RuAl(110) (clean surface), Br atom (bonded to 2 Ru of the surface) of reacted SiBr4 (split into BrSi (on Ru), 2 × Br (on Al and Ru) and Br (on Ru)), areal coverage of 1.00 per square nanometer
functional: PBEsol ΔSCF on r2SCAN+rVV10 geometries
remark: not checked against measurements; other products may be lower
ΔEB(Br 3d5/2) relative to Si-bonded Br in SiBr4 gas with the surface's pre-adsorption work function added: -2.69 eV

hydroxyl-terminated α-Al2O3(0001) at a bridging OH coverage of 15.3 nm⁻², Br atom (bonded to Hf; accepting 2 H bonds from O; one of 4 alike) of intact adsorbed HfBr4, areal coverage of 0.73 per square nanometer
functional: PBEsol ΔSCF on r2SCAN+rVV10 geometries
remark: not checked against measurements
ΔEB(Br 3d5/2) relative to Hf-bonded Br in HfBr4 gas: -3.69 eV

hydroxylated m-HfO2(-111) with terminal and bridging OH coverages of 2.3 and 2.3 nm⁻², Br atom (in Br3Hf; bonded to Hf, and to Hf of the surface; Br-Hf 2.66 Å, Br-surface Hf 2.87 Å) of the adsorbed product of the step O-H* + HfBr4 → O-HfBr3* + HBr, areal coverage of 0.76 per square nanometer
functional: HSE06 ΔSCF on r2SCAN+rVV10 geometries
remark: not checked against measurements; the product may have lower forms
ΔEB(Br 3d5/2) relative to Hf-bonded Br in HfBr4 gas: -2.07 eV

pristine (010) facet of Pnma NiSi (smallest lattice constant b), Br atom (in Br3Si; bonded to Si; one of 2 alike) of reacted SiBr4 (split into Br3Si (on Ni and Si) and Br (on Si)), areal coverage of 0.89 per square nanometer
functional: RPBE ΔSCF on r2SCAN+rVV10 geometries
remark: not checked against measurements; the thin slab distorts; the surface is metastable, as it has a lower form; other products may be lower
ΔEB(Br 3d5/2) relative to Si-bonded Br in SiBr4 gas with the surface's pre-adsorption work function added: -2.20 eV